Computed values

We ran r2SCAN+rVV10 on the ligand transfer F* + AlCl(CH3)2 → Cl* + AlF(CH3)2, which hands Cl to a top Hf atom (originally bonded to 5 F and 1 O) on a-HfO2 with 6.7 F/nm² (simulation cell with a 1.19 nm² cross-section parallel to the surface) (remark: one patch of a glass that a learned potential made; the surface is metastable, as it has a lower form) and found that its length of the Cl–Hf bond formed in the reaction, in the product geometry is 2.35 Å. We ran r2SCAN+rVV10 on the ligand transfer F* + SiHCl(CH3)2 → Cl* + SiHF(CH3)2, which hands Cl to the added Hf atom (originally bonded to 6 F) on HfF4(100) carrying one additional HfF4 formula unit (simulation cell with a 1.52 nm² cross-section parallel to the surface) and found that its length of the Cl–Hf bond formed in the reaction, in the product geometry is 2.33 Å.